With HSE06, we obtain for the Pd-Cu compound PdCu7 in Fm-3m, No. 225 a lowest optical phonon at the zone centre (negative if imaginary) of 100.2 cm⁻¹. With r2SCAN, we obtain for CsAuF6 (cesium gold fluoride) in R-3, No. 148 a lowest optical phonon at the zone centre (negative if imaginary) of 64.55 cm⁻¹, a mean electronic relative permittivity of 2.435, a long-wavelength refractive index (mean over directions) of 1.560 and a birefringence (extraordinary less ordinary index) of 0.015. With PET-OMAD-S+D3(BJ) (machine-learned potential), we obtain for Al4Se3S in Cm, No. 8 a lowest optical phonon at the zone centre (negative if imaginary) of 47.38 cm⁻¹. With HSE06, we obtain for the Ti-Ga compound Ti3Ga5 in Pmmm, No. 47 a lowest optical phonon at the zone centre (negative if imaginary) of 111.9 cm⁻¹. Calculations on chalcopyrite AgInTe2 ((100) plane strained biaxially by -2.4%, remaining dimensions unchanged) with r2SCAN yield a lowest optical phonon at the zone centre (negative if imaginary) of 20.62 cm⁻¹. Calculations on In5P2As2Sb in R3m, No. 160 with r2SCAN yield a lowest optical phonon at the zone centre (negative if imaginary) of 29.50 cm⁻¹, a mean lattice thermal conductivity at 300 K of 13.52 W/(m K), a lattice thermal conductivity across the c axis at 300 K of 15.08 W/(m K) and a mean lattice thermal conductivity at 300 K with a single isotope of each element of 13.56 W/(m K). Calculations on Mg2AgAlSe4 in I-42m (+0.8% biaxial strain in the (001) plane) with r2SCAN yield a lowest optical phonon at the zone centre (negative if imaginary) of 47.92 cm⁻¹, a mean electronic relative permittivity of 5.044, a long-wavelength refractive index (mean over directions) of 2.246 and a birefringence (extraordinary less ordinary index) of -0.064. With PET-OMat-S (machine-learned potential), we obtain for the Zn-Ni-Cu compound ZnNiCu in Imma, No. 74 a lowest optical phonon at the zone centre (negative if imaginary) of -53.53 cm⁻¹.